Computed values

Compound, Case, Theory, Remark, Thermodynamic energy threshold E_thr at 0 K [eV]
the gas-phase dissociative electron attachment e⁻ + MgCl(OH) → Mg(OH)⁻ + Cl, -, ωB97M-V//ωB97X-D3(BJ), not checked against measurements, 3.68
electron attachment to an isolated Al(NCO)3 molecule with dissociation into neutral Al(NCO)2 and the NCO⁻ anion, -, PBE0-D3(BJ)//ωB97X-D3(BJ), not checked against measurements, 1.76
reaction AlH(PH3)(g) + e⁻ → AlH⁺(g) + PH3(g) + 2e⁻, -, PBE0-D3(BJ)//ωB97X-D3(BJ), not checked against measurements, 8.49
gas-phase ion-pair process e⁻ + AlCl(OSiH3) → AlCl⁺ + SiH3O⁻ + e⁻, -, B2GP-PLYP-D3(BJ)//ωB97X-D3(BJ), not checked against measurements, 9.73
the gas-phase dissociative electron attachment e⁻ + Rh(Me-amd)(C2H4) → Rh(Me-amd)⁻ + C2H4, "Me-amd: N,N'-dimethylacetamidinato", r2SCAN-D4//ωB97X-D3(BJ), not checked against measurements; a ground state's spin is unsure, 1.75
the gas-phase dissociative electron attachment e⁻ + SeCl(NCO) → SeCl + NCO⁻, -, CCSD(T)//ωB97X-D3(BJ), not checked against measurements, -1.09
reaction WCl3Br2(g) + e⁻ → WCl2Br2(g) + Cl⁻(g), -, B2GP-PLYP-D3(BJ)//ωB97X-D3(BJ), not checked against measurements, -0.66
gas-phase dissociative ionization e⁻ + GaMe2(OCH2CF3) → GaMe(OCH2CF3) + CH3⁺ + 2 e⁻, -, PBE0-D3(BJ)//ωB97X-D3(BJ), not checked against measurements, 13.11
the gas-phase dissociative electron attachment e⁻ + NH3 → NH2 + H⁻, -, PBE0-D3(BJ)//ωB97X-D3(BJ), not checked against measurements, 3.83
electron-attachment-induced fragmentation of vapor-phase SiF2 into SiF⁻ and neutral F, -, B2GP-PLYP-D3(BJ)//ωB97X-D3(BJ), not checked against measurements, 5.78
gas-phase dissociative electron attachment e⁻ + Ir(MeCp)(CO) → Ir(MeCp)⁻ + CO, -, r2SCAN-D4//ωB97X-D3(BJ), not checked against measurements; a ground state's spin is unsure, 2.18
gas-phase dissociative attachment (e + SiCl2(NCO) → NCO + SiCl2⁻), -, r2SCAN-D4//ωB97X-D3(BJ), not checked against measurements, 2.02
gas-phase dissociative ionization e⁻ + Ta(OMe) → Ta⁺ + OCH3 + 2 e⁻, -, PBE0-D3(BJ)//ωB97X-D3(BJ), not checked against measurements; an atom's spin-orbit lowering may be too small, 11.66
the gas-phase dissociative electron attachment e⁻ + NbFCl2 → NbFCl + Cl⁻, -, PBE0-D3(BJ)//ωB97X-D3(BJ), not checked against measurements, 0.87
reaction InBr2(g) + e⁻ → InBr(g) + Br⁻(g), -, PBE0-D3(BJ)//ωB97X-D3(BJ), not checked against measurements, -1.72
gas-phase dissociative ionization e⁻ + AlCl(OiPr) → Al(OiPr)⁺ + Cl + 2 e⁻, -, CCSD(T)//ωB97X-D3(BJ), not checked against measurements, 11.51
the gas-phase dissociative ionization e⁻ + MnCl(CO)3 → Mn(CO)3⁺ + Cl + 2 e⁻, -, r2SCAN-D4//ωB97X-D3(BJ), not checked against measurements, 11.66
gas-phase dissociative ionization e⁻ + BMe(NMe2) → B(NMe2)⁺ + CH3 + 2 e⁻, -, B2GP-PLYP-D3(BJ)//ωB97X-D3(BJ), not checked against measurements, 11.12
the gas-phase dissociative electron attachment e⁻ + AsCl2(OEt) → AsCl2⁻ + OEt, -, CCSD(T)//ωB97X-D3(BJ), not checked against measurements; a ground state's spin is unsure; a structure keeps a stray imaginary mode, 1.50
RuF4 + O⁺ + 2e⁻ channel in the electron ionization of gas-phase RuOF4, -, ωB97M-V//ωB97X-D3(BJ), not checked against measurements, 17.00
gas-phase ion-pair formation e⁻ + InF3(PMe3) → InF3⁻ + PMe3⁺ + e⁻, -, B2GP-PLYP-D3(BJ)//ωB97X-D3(BJ), not checked against measurements, 6.93
the gas-phase dissociative ionization e⁻ + Ni(CO)2(PF3) → Ni(CO)(PF3) + CO⁺ + 2 e⁻, -, PBE0-D3(BJ)//ωB97X-D3(BJ), not checked against measurements, 15.59
dissociative ionization of gas-phase ClO2F by electron impact to give ClOF⁺ + O + 2e⁻, -, ωB97M-V//ωB97X-D3(BJ), not checked against measurements, 13.66
the gas-phase dissociative ionization e⁻ + GeH(OMe)3 → GeH(OMe)2 + OCH3⁺ (rearranged) + 2 e⁻, -, ωB97M-V//ωB97X-D3(BJ), not checked against measurements, 11.00